Q: What does transition-state theory on optB88-vdW//r2SCAN+rVV10 give for the reaction HfCl4 → HfCl3* + Cl* at a full inhibitor layer of benzoic acid (bound by PhCOOH + OH* → C7H5O2* + H2O; 5.0 per nm²), less one molecule per cell, on amorphous HfO₂ with 6.7×10¹⁴ OH/cm² (A = 1.19 nm², P = 10 Pa) (remark: not checked against measurements; from a constrained structure, not a true saddle; one patch of a glass that a learned potential made; the product can fall back, so it assumes a further step that takes 1 s; the top may be a constrained point on the way into the layer; with estimated vibrations)?
A: The log10(r_net / s⁻¹) per site at 150 °C, competing reactions neglected is -7.8, the log10(r_net / s⁻¹) per site at 250 °C, competing reactions neglected is -8.9 and the log10(r_net / s⁻¹) per site at 350 °C, competing reactions neglected is -9.6.

Q: What does transition-state theory on r2SCAN+rVV10 give for the reaction MoF6 → MoF5* + F* on Mo(110)-(2×1)-O (0.5 ML, threefold hollow sites) (A = 1.12 nm², P = 10 Pa) (remark: this method missed its lab check on sticking probabilities; from a constrained structure, not a true saddle; includes a rearrangement of the surface; its electronic state is in doubt; the product can fall back, so it assumes a further step that takes 1 s; with estimated vibrations)?
A: The log10(r_net / s⁻¹) per site at 150 °C, competing reactions neglected is 3.7, the log10(r_net / s⁻¹) per site at 250 °C, competing reactions neglected is 3.1, the log10(r_net / s⁻¹) per site at 350 °C, competing reactions neglected is 2.7 and the log10(r_net / s⁻¹) per site at 450 °C, competing reactions neglected is 2.4.

Q: What does transition-state theory on optB88-vdW//r2SCAN+rVV10 give for the reaction [C6H6N]* + Hf(OiPr)4 → OiPr* + [C6H6N]Hf(OiPr)3 (Hf(OiPr)4 = tetraisopropoxohafnium) at a full inhibitor layer of aniline (bound by aniline → C6H6N* + ½ H2; 5.4 per nm²) on clean copper (111) surface (A = 1.48 nm², P = 10 Pa) (remark: not checked against measurements; a surface atom is drawn up, over an unknown barrier; an inhibitor lifts off the surface, over an unknown barrier; an unconfirmed saddle; the product can fall back, so it assumes a further step that takes 1 s; with estimated vibrations)?
A: The log10(r_net / s⁻¹) per site at 150 °C, competing reactions neglected is -16.3 and the log10(r_net / s⁻¹) per site at 250 °C, competing reactions neglected is -16.4.

Task: estimate the transition-state theory on HSE06-D3(BJ)//r2SCAN+rVV10 result for the reaction MoH2(PhEt)* + H2 → MoH3(PhEt·H)* on Si(100)-(2×1), with one H on each dimer atom, carrying the product of Mo(PhEt)2 → Mo(PhEt)* + PhEt (with further changes of bonds) (A = 1.18 nm², P = 10 Pa) (remark: not checked against measurements; a lower path may exist; the precursor's own reaction is doubtful; the product can fall back, so it assumes a further step that takes 1 s).
Answer: log10(r_net / s⁻¹) per site at 150 °C, competing reactions neglected -15.9, log10(r_net / s⁻¹) per site at 250 °C, competing reactions neglected -14.8, log10(r_net / s⁻¹) per site at 350 °C, competing reactions neglected -14.2 and log10(r_net / s⁻¹) per site at 450 °C, competing reactions neglected -13.7